P substituting for Si at the (111) twin boundary in MnP-type NiSi, substituting for Si 1.1 Å from the boundary plane, one solute atom per 1.14 nm² by r²SCAN (remark: not checked against measurements) => E_seg relative to a substitutional site in bulk NiSi (negative if bound) -0.41 eV
arsenic substituted on an Si site at the coincidence interface of Pnma NiSi(010) with bilayer graphene, solute coverage of one atom per 1.13 nm², surface unit cells matched 4:21, relative rotation 12.6°, 2.4% and 1% strain on graphene by rev-vdW-DF2 (remark: not checked against measurements; an idealized interface, with no sites tried inside the graphene) => E_seg at the most stable segregation site, relative to a substitutional site in bulk NiSi (negative if bound) -1.22 eV